According to r2SCAN+D3(BJ)-ATM, a substitutional selenium impurity at the iodine site in monoclinic H6AlO4I (C2/c) (1 of 4 replaced) has a cell spin magnetic moment of 1 Bohr magnetons and a largest atomic spin magnetic moment of 0.565 Bohr magnetons.
At the TM level, a neutral missing tungsten atom in cubic WMnFe4 (F-43m) (24-atom simulation cell) (remark: doubtful) shows a cell spin magnetic moment of 43.57 Bohr magnetons.
At the r2SCAN level, a substitutional antimony impurity at the cadmium site in monoclinic CdZn4SeTe4 (Cm) (1 of 5 replaced) shows a cell spin magnetic moment of 1 Bohr magnetons and a largest atomic spin magnetic moment of 0.336 Bohr magnetons.
At the rMS-RPBEl level, Fe substituting for Co in Co4B6O13 (I-43m) (1 in 8) (remark: not the ground state) shows a cell spin magnetic moment of 25 Bohr magnetons and a largest atomic spin magnetic moment of 3.637 Bohr magnetons.
At the r2SCAN+rVV10 level, a neutral missing zinc atom (site 2 of 3) in orthorhombic MgZn6O7 (Imm2) (28-atom simulation cell) shows a cell spin magnetic moment of 2 Bohr magnetons and a largest atomic spin magnetic moment of 0.374 Bohr magnetons.
According to HSE06, a substitutional titanium impurity at the zirconium site (8-fold site) in hexagonal Zr5MnSb3 (P6_3/mcm) (1 of 20 replaced) (remark: doubtful) has a cell spin magnetic moment of 14.87 Bohr magnetons.
At the r2SCAN level, a neutral Ta-on-Mn antisite (6-fold site) in Mn2InTaO6 (R3) (40-atom cell) (remark: doubtful: the moment doesn't fit the electron count, so bands are partly filled on this k-mesh) shows a cell spin magnetic moment of 4.159 Bohr magnetons and a largest atomic spin magnetic moment of 4.278 Bohr magnetons.
According to WC, a neutral missing oxygen atom (site 2 of 4) in rhombohedral ZnV2O4 (R3m) (28-atom simulation cell) has a cell spin magnetic moment of 16 Bohr magnetons and a largest atomic spin magnetic moment of 2.053 Bohr magnetons.
According to r2SCAN+D3(BJ), a neutral arsenic-on-aluminum antisite (site 1 of 5) in trigonal GaAl5As5Sb (P3m1) (48-atom simulation cell) has a cell spin magnetic moment of 0.000 Bohr magnetons and a largest atomic spin magnetic moment of 0.000 Bohr magnetons.
According to HSE06, a substitutional silicon impurity at the phosphorus site (site 3 of 4) in trigonal In2PAs (P3m1) (1 of 12 replaced) (remark: doubtful) has a cell spin magnetic moment of 0.000 Bohr magnetons and a largest atomic spin magnetic moment of 0.000 Bohr magnetons.
According to r2SCAN, a substitutional sodium impurity at the barium site in trigonal Ba2CaS3 (P-3m1) (1 of 8 replaced) (remark: doubtful: the moment doesn't fit the electron count, so bands are partly filled on this k-mesh) has a cell spin magnetic moment of 0.664 Bohr magnetons and a largest atomic spin magnetic moment of 0.048 Bohr magnetons.
At the WC level, a substitutional tin impurity at the antimony site (site 2 of 2) in monoclinic Al5As2Sb3 (Cm) (1 of 9 replaced) (remark: doubtful) shows a cell spin magnetic moment of 0.011 Bohr magnetons and a largest atomic spin magnetic moment of 0.002 Bohr magnetons.
At the vdW-DF-cx level, As substituting for S (site 2 of 2) in ScIn3S6 (R3) (1 in 18) shows a cell spin magnetic moment of 0.995 Bohr magnetons and a largest atomic spin magnetic moment of 0.285 Bohr magnetons.
According to PBEsol, a substitutional silicon impurity at the nitrogen site (next to 3 In and 3 Sc) in monoclinic ScInN2 (C2/c) (1 of 16 replaced) (remark: doubtful) has a cell spin magnetic moment of 0.238 Bohr magnetons and a largest atomic spin magnetic moment of 0.057 Bohr magnetons.
At the HSE06 level, a substitutional antimony impurity at the selenium site in trigonal CdZn7S7Se (P3m1) (1 of 4 replaced) (remark: doubtful) shows a cell spin magnetic moment of 0.000 Bohr magnetons and a largest atomic spin magnetic moment of 0.000 Bohr magnetons.
At the r2SCAN level, a substitutional hafnium impurity at the potassium site in monoclinic KNbO3 (Pm) (1 of 6 replaced) (remark: doubtful: the moment doesn't fit the electron count, so bands are partly filled on this k-mesh) shows a cell spin magnetic moment of 0.672 Bohr magnetons and a largest atomic spin magnetic moment of 0.072 Bohr magnetons.